First-principles data

Within r2SCAN, an O atom (neighbours Ga at 1.77 Å (which has 4 O), Ga at 1.85 Å (4 O), Zn at 2.01 Å (4 O); 3.07 Å from the defect) at an O vacancy holding one H (charge +1; as H on metal; the missing O was bonded to 2 Ga and 1 Zn; nearest metals Ga at 1.8 Å, Zn at 1.8 Å, Ga at 2.9 Å, Zn at 3.8 Å and Ga at 3.9 Å) in amorphous InGaZnO4 (remark: not checked against measurements; a learned potential made the glass; without the cell's charged background, about 0.2 eV higher per unit of positive charge; with the core hole its sign may differ) is found to have an initial-state ΔBE(O 1s) vs. the O mean in the defect-free film of 0.43 eV and a defect-induced initial-state shift in the O 1s binding energy of the same atom of 0.39 eV.